Simulation summary

crystal	space group	system	method	remark	result
Hf0.5Zr0.5O2 (polar orthorhombic Pca2₁) doped with Ga on 6.25% of the cation sublattice and charge-balanced by vacancies on 1.56% of O sites	-	(111) layer biaxially strained by -1%, one Hf15Zr15Ga2O63 quasirandom cell, no configurational averaging	r²SCAN	not checked against measurements	lattice constant a 5.242 angstrom; unit-cell parameter b 5.027 angstrom; c lattice parameter 5.055 angstrom
4H-SiC(0001), with one OH on each top Si atom	-	band of the O-H stretch of weakly hydrogen-bonded OH bonded to Si (one mode per cell) at the reacting site after the step O-H* + SiMe3(NMe2) → O-SiMe3* + HNMe2, 1.0 nm² cell	r²SCAN+rVV10	an idealized termination; the product may have lower forms; rough for a hydrogen-bonded group	Morse-estimated fundamental ν01 3494 cm-1
substitutional Pt on the S site in freestanding 2H-MoS2 monolayer	-	-	HSE	a hybrid suits the metal reservoir poorly; a lower bound, as the guest's own compounds aren't counted; not checked against measurements	formation energy of the neutral defect, Mo-rich, relative to face-centred cubic Pt 1.44 eV; formation energy of the neutral defect, S-rich, relative to face-centred cubic Pt 2.90 eV
anion dissociation (BCl2Br⁻ → BCl2 + Br⁻, gas phase)	-	-	ωB97M-V//ωB97X-D3(BJ)	not checked against measurements	dissociation energy at 0 K 1.60 eV
In-Zn-O in the amorphous phase (In:Zn at. ratio 1:3)	-	Zn atom (bonded to 4 O; 2.60 Å from the defect) at interstitial H (charge -1; as H on metal; nearest metals Zn at 1.7 Å, Zn at 1.7 Å, Zn at 2.6 Å, Zn at 2.6 Å and Zn at 2.7 Å)	r²SCAN	such values missed their lab check; a learned potential made the glass; usually not the lowest form at this charge; the sign means little, as η is near 1	nuclear quadrupole coupling constant C_Q of ⁶⁷Zn 18.9 MHz; electric-field-gradient (EFG) asymmetry η 0.96
1T-HfS2	P-3m1	B on Hf's site	HSE	not checked against measurements	transition level ε(+/-) measured from the VBM 0.60 eV; transition level ε(+/-) measured down from the CBM 1.24 eV
reaction Co(CH3C(O)CHC(CH2)O)(acac)* → Co(acac)* + CH3C(O)CHC(CH2)O* on Al/Co-terminated CoAl(110)	-	acac: acetylacetonate	optB88-vdW//rev-vdW-DF2	this method puts whole depositions too far uphill; the program warned about an electronic state	reaction energy relative to isolated adsorbed species, without coadsorbate interactions -0.27 eV
a free-standing (100) film of 6 cation layers cut from antipolar orthorhombic (Pbca) HfO2	-	indexed on a 10.0 × 5.2 × 5.0 Å cell, with 2 NH3 taken up on each face per 26 Å² cell	r²SCAN+rVV10	not checked against measurements	cation layer 1 effective coordination number (layers numbered from the surface, mean of top and bottom) 6.8; cation layer 2 effective coordination number (layers numbered from the surface, mean of top and bottom) 6.9; cation layer 3 effective coordination number (layers numbered from the surface, mean of top and bottom) 6.9